First-principles data

- clean Cu(111) surface, reaction HfCp(NMe2)3 → Hf(C5H5)(NMe2)2* + NMe2* (HfCp(NMe2)3 = (cyclopentadienyl)tris(dimethylamido)hafnium) at a full inhibitor layer of (dimethylamino)dimethyl(octyl)silane (bound by SiMe2(nOct)(NMe2) → SiC12H28N* + ½ H2; 1.3 per nm²), 1.48 nm² cell: optB88-vdW//r2SCAN+rVV10 (remark: not checked against measurements) reaction energy (from the separated reactants to the adsorbed products) 1.37 eV